Formula & Symmetry & Theory & Result \\
\hline
tetragonal Ti$_{3}$Rh$_{12}$Sn & P4/mmm & r²SCAN & number of electrons in occupied 5p states per Sn atom 2.5; band center ε_5p − E$_{F}$ of occupied Sn states -4.40 eV \\
LaScPd5Si2 & P4/mmm & r²SCAN & number of electrons in occupied 5d states per La atom 2.2; band center ε_5d − E$_{F}$ of occupied La states -3.21 eV; number of electrons in occupied 4f states per La atom 0.2; band center ε_4f − E$_{F}$ of occupied La states -2.98 eV; number of electrons in occupied 3d states per Sc atom 1.6; band center ε_3d − E$_{F}$ of occupied Sc states -2.14 eV \\
orthorhombic SrAgScTe$_{3}$ & Cmcm & r2SCAN+rVV10 & number of electrons in occupied 4d states per Ag atom 9.9; occupied Ag 4d band center relative to the valence band maximum -4.79 eV; number of electrons in occupied 3d states per Sc atom 1.7; occupied Sc 3d band center relative to the valence band maximum -2.52 eV; number of electrons in occupied 5s states per Te atom 1.8; occupied Te 5s band center relative to the valence band maximum -11.22 eV \\
rhombohedral K$_{2}$PrInI$_{6}$ & R3 & r2SCAN+rVV10 & number of electrons in occupied 3p states per K atom 6.0; occupied K 3p band center relative to the valence band maximum -13.46 eV; number of electrons in occupied 5d states per Pr atom 1.8; number of electrons in occupied 5s states per In atom 1.9; occupied In 5s band center relative to the valence band maximum -2.63 eV; number of electrons in occupied 5p states per In atom 1.0 \\